DFT results

DFT (PBEsol) gives a (1 1 0) slab of cubic AlRhRuTi (F-43m) (slab thickness = 10.6 Å) a work function φ of 4.5 eV.
DFT (PBEsol) gives the (100) surface of SrPd2Au4 (I4/mmm) (7.0 Å film) a work function φ of 4.6 eV.
hybrid DFT (HSE06) predicts that a (1 0 0) slab of tetragonal AgPd2Ti2 (P4/mbm) (slab thickness = 3.7 Å) has a work function φ of 4.0 eV.
DFT (r2SCAN) predicts that a (10-11) slab of rhombohedral CoCu (R-3m) (slab thickness = 8.5 Å) has a work function φ of 4.8 eV.
HISS predicts that a (1 1 0) slab of tetragonal Ru5Si4Ta (P4/mmm) (slab thickness = 8.2 Å) has a work function φ of 4.9 eV.
DFT (r2SCAN) predicts that the (110) surface of Ru2GeSn (P4/mmm) (4.4 Å film) has a work function φ of 4.6 eV.
DFT (PBEsol) predicts that a (0 0 1) slab of tetragonal Fe4Mn (I4/mmm) (slab thickness = 21.0 Å) has a work function φ of 4.0 eV.
DFT (r2SCAN) gives a film, in (100) orientation, of Al4CoCu2 (approximately 12 Å thick, indexed in the ordered unit cell, with Mg on the outermost Al sites) a work function φ of 3.7 eV.